First-principles data

optB88-vdW//rev-vdW-DF2 gives the surface reaction MoF5(ads) → MoF4(ads) + F(ads) on the Mo/N-terminated (001) plane of β-Mo2N (remark: the same calculation in rev-vdW-DF2 missed its lab check; it probably has a faster way to split) an activation barrier from the adsorbed reactant of 0.90 eV and an energy of the transition state relative to the gas-phase reactant of -4.66 eV.